monoclinic PdCaGeO5 (C2/c, monoclinic) / r2SCAN meta-GGA (remark: elastically unstable) / volumetric mass density: 5.16 g cm⁻³
zeta-Ti4N3 / r2SCAN meta-GGA / volumetric mass density: 5.19 g cm⁻³
Ca2Pd3Sb4 (I4/mmm) / r2SCAN meta-GGA / volumetric mass density: 6.96 g cm⁻³
monoclinic ThRb2Cl8 (C2/m, monoclinic) / r2SCAN+rVV10 / volumetric mass density: 3.10 g cm⁻³